At the binary-encounter-Bethe (BEB) theory on Hartree-Fock orbitals with an ωB97M-V threshold level, gaseous dmbd (name: 2,3-dimethyl-1,3-butadiene) (remark: not checked against measurements) shows a total electron impact ionisation cross-section at 70 eV of 14.6 Å², a total electron impact ionisation cross-section at 100 eV of 14.2 Å², a total electron impact ionisation cross-section at 200 eV of 11.2 Å², a total electron impact ionisation cross-section at 500 eV of 6.54 Å² and a total electron impact ionisation cross-section at 1000 eV of 3.96 Å².

According to r2SCAN on HSE06 geometries, a vacancy on the nitrogen sublattice in h-BN in P6_3/mmc (at the measured lattice, charge 0, spin 1/2, about Cs symmetry, nucleus: N with 3 B at 1.44 to 1.46 Å, 1.44 Å from the atom with the most spin, mean of 2 alike) (remark: in a test radical the isotropic part was over 25% off the all-electron value) has a ¹⁴N isotropic hyperfine coupling constant of 6.13 MHz and a nitrogen-14 anisotropic hyperfine parameter (A∥ − a)/2 of 0.89 MHz.

At the r2SCAN+rVV10 level, a 5-atom Co cluster on the bare m-HfO2(-111) surface (lowest-energy geometry found, no chemical reaction with the support) (remark: this method missed its lab check; rests on an intact structure that is metastable against reacting with the surface) shows a binding energy per atom relative to isolated adatoms (positive = bound) of 1.10 eV and a dissociation energy for loss of one atom as an isolated adatom of 1.56 eV.

At the r2SCAN+rVV10 + transition-state theory with a kT/h prefactor level, near-interface regular Hf–O bond, a-HfO2 on a-InGaZnO4 (1.5 Å into the amorphous HfO2 from interface 2, total charge 0, reaction: Hf-O + H2 → Hf-H + H-O) (remark: one path at one site in one model; more than one step, with one saddle converged; not checked against measurements) shows a log10(k_f/s⁻¹) with zero-point energy correction at 125 °C of 2.2, a log10(k_f/s⁻¹) with zero-point energy correction at 400 °C of 6.8, a base-10 logarithm of the reverse rate constant (s⁻¹) including zero-point energy at 125 °C of 8.6 and a base-10 logarithm of the reverse rate constant (s⁻¹) including zero-point energy at 400 °C of 10.6.

According to rev-vdW-DF2, the reaction Si(CH3)(OCH(CH2N(CH3)2)(CH3))* → SiOCH(CH2N(CH3)2)(CH3)* + CH3* on Ni(111) (remark: not checked against measurements) has a reaction energy E_rxn, non-interacting separate adsorbates of 0.28 eV.

At the r2SCAN+rVV10//rev-vdW-DF2 level, AlBr3/Al3Ti(110) (Al-terminated) (remark: the same calculation in rev-vdW-DF2 missed its lab check on binding energies) shows a G_ads (harmonic), 10 Pa, 200 °C of -0.97 eV, a G_ads (harmonic), 10 Pa, 300 °C of -0.71 eV and a G_ads (harmonic), 10 Pa, 400 °C of -0.46 eV.

According to PBE0-D3(BJ)/SMD//B3LYP-D4, the aqueous reaction Si(NH2)F2-NH2 + HF2⁻ (Si–N scission, SiN_x cluster model) (microsolvated by 3 extra waters, 1 mol/L etchant, associative route) (remark: this method missed its lab check) has a Gibbs free energy of association of the separated reactants into the reactant complex at 25 °C of 27.0 kJ mol⁻¹, a Gibbs energy of activation Δ‡G for TS1 measured from the isolated reactants (formation of the Si-F bond, 25 °C) of 39.1 kJ mol⁻¹, a free energy of intermediate 1 (adduct) at 25 °C with respect to the separated reactants of -1.7 kJ mol⁻¹, a ΔG(separated reactants → TS2) at 25 °C with 2 H transfers in TS2 of 0.9 kJ mol⁻¹, a free energy of intermediate 2 (an adduct) with respect to the isolated reactants at 25 °C of -33.0 kJ mol⁻¹ and a ΔG‡ for Si-F bond formation via TS3 measured from the separated reactants at 25 °C of 3.7 kJ mol⁻¹.

According to r2SCAN ΔSCF on r2SCAN+rVV10 geometries, a surface O atom (bonded to Si; accepting an H bond from N, accepting an H bond from O; level with the adsorbate-free surface's top heavy atom) beside reacted Sn(NMe2)4 (split into C6H19N3Sn (with H from the slab, on Si) and C2H6N (on Si)) on Si(100)-(2×1), with one OH and one H on each dimer, and every OH on the same side of the row (coverage 0.85 per nm²) (remark: its lab check passed, but had no case like this; other products may be lower) has an O 1s binding energy (referenced to the vacuum level of the adsorbate-free surface, calibrated to one measured line) of 533.57 eV.